Computed values

(001)-oriented NaCl-type ThC surface, 7.9 Å film by r2SCAN+SOC → density of states within about 0.2 eV of the Fermi level 0.275 states/eV per atom